First-principles data

bare bixbyite In2O3(111), recoil ejection of In from the surface, kick along the outward normal to the In atom, which has 5 In-O bonds to the surface and lies 0.87 Å below the highest atom, 1.78 nm² cell at 0 K, one trajectory after a recoil of 15.89 eV; r²SCAN molecular dynamics; magnetic moment within the In's atomic spheres (at 10.04 fs) 0.00 μB; magnetic moment within the In's atomic spheres (at 21.08 fs) 0.00 μB; magnetic moment within the In's atomic spheres (at 33.02 fs) 0.00 μB; magnetic moment within the In's atomic spheres (at 44.04 fs) 0.17 μB; magnetic moment within the In's atomic spheres (at 58.98 fs) 0.17 μB; magnetic moment within the In's atomic spheres (at 72.82 fs) 0.00 μB